Computed values

* gaseous IrOF3⁺, doublet, cation of: trifluorooxoiridium: ωB97X-D3(BJ) zero-point energy 0.267 eV, lowest harmonic wavenumber 141 cm-1, highest harmonic wavenumber 1083 cm-1
* AlCl3 adsorbate on the clean (110) surface of copper, coverage 0.93 per nm², intact: rev-vdW-DF2 (remark: the same calculation in r2SCAN+rVV10 missed its lab check; counts from the monomer, though the vapour can be largely dimers) adsorption energy (negative if bound) -2.02 eV
* single Al adatom on clean GaN(10-10): DFT (PBEsol) (remark: the same calculation in r2SCAN+rVV10 missed its lab check on metal adatoms) adsorption energy from the free atom (negative if bound) -2.955 eV
* free-standing (100) slab of antipolar orthorhombic (Pbca) ZrO2 with 6 cation layers, indexed on a 10.1 × 5.3 × 5.1 Å cell, with 4 H2O taken up on each face per 27 Å² cell: r2SCAN+rVV10 (remark: not checked against measurements) mean Bader charge of H2O bound to no cations (at the surface) 0.00 e
* diamond (carbon), (Si(C) + N(C)) complex, charge +1, atom: C with 3 C at 1.52 to 1.55 Å and 1 N at 1.54 Å, 1.5 Å from the defect: r2SCAN ΔSCF (remark: such values missed their lab check) core-level C 1s binding-energy shift (relative to the perfect crystal) 2.24 eV, initial-state part of the C 1s shift (relative to the perfect crystal) 2.29 eV, final-state (screening) part of the C 1s shift (relative to the perfect crystal) -0.05 eV
* alpha-quartz SiO2 (P3221), C on O's site next to Mg on Si's site, charge 0, spin 1, about C1 symmetry, nucleus: O with 2 Si at 1.62 Å, 2.97 Å from the atom with the most spin: PBEsol on HSE06 geometries (remark: the ground state is unsure) isotropic ¹⁷O hyperfine coupling a -9.19 MHz, axial ¹⁷O hyperfine coupling b (A∥ = a + 2b) -1.09 MHz, quadrupole coupling eQVzz/h of ¹⁷O -5.66 MHz, net spin on the atom (in its Voronoi cell) 0.018 electrons
* α-alumina (R-3c), In(Al), charge -1, spin 1/2, about C3 symmetry, nucleus: O with 3 Al at 1.82 to 1.93 Å and 1 In at 2.34 Å, 2.34 Å from the atom with the most spin, mean of 3 alike: r2SCAN on HSE06 geometries (remark: this charge is never the stable one) quadrupole coupling eQVzz/h of ¹⁷O 2.32 MHz, net spin on the atom (in its Voronoi cell) 0.023 electrons
* intermediate complex in the ligand exchange BF3 + BCl3 → BClF2 + BCl2F in the gas phase, singlet, with both the old and the new bonds: ωB97X-D3(BJ) entropy at 298 K and 1 bar relative to the separated reactants -151.6 J/(mol K), total Hirshfeld charge on the first reactant's atoms -0.04 e
* the reaction SiClI2* → SiClI* + I* on Si-terminated CoSi2(111): rev-vdW-DF2 Si-I distance in the transition state (breaking bond) 2.70 Å, magnitude of the transition state's imaginary frequency (rigid slab) 19 cm-1, net Bader charge on the adsorbate in the transition state -0.09 e, zero-point correction to the forward barrier -0.01 eV
* platinum silicide (PtSi) (Pnma), fluorine displaced off-center from the silicon lattice site: DFT (PBEsol) (remark: not checked against measurements; the crystal distorts easily, so it may depend on the cell; may depend on the cell's size) formation energy relative to that of F's most stable site (extreme Pt-rich limit, where a native defect costs no energy) 0.00 eV, formation energy relative to that of F's most stable site (extreme Si-rich limit, where a native defect costs no energy) 1.64 eV, formation energy relative to that of F's most stable site (chemical potentials midway between their two extremes) 0.67 eV
* lithium and gallium co-doped ZnO, rocksalt phase, at 4.17% and 4.17% of the cation sites, respectively, stress-free, one quasi-random Zn44Li2Ga2O48 cell: r2SCAN+rVV10 effective coordination number of O 5.9, mean bond length of O 2.118 Å
* a-HfO2 with a surface OH coverage of 6.7 per nm², reaction O-H* + Hf(MeCp)2Me(OMe) → O-Hf(MeCp)2(OMe)* + CH4 (Hf(MeCp)2Me(OMe) = methoxo(methyl)bis(methylcyclopentadienyl)hafnium) at a full inhibitor layer of butanethiol (bound by BuSH + OH* → C4H9S* + H2O; 3.3 per nm²), 1.19 nm² cell: optB88-vdW//r2SCAN+rVV10 (remark: not checked against measurements; a surface atom is drawn up, over an unknown barrier; an unconfirmed saddle; one patch of a glass that a learned potential made) transition-state energy (relative to the separated reactants) 1.40 eV, activation barrier (from the adsorbed state) 2.72 eV, shift of the transition-state energy by the inhibitor (inhibited less uninhibited surface, each at its best site) 2.05 eV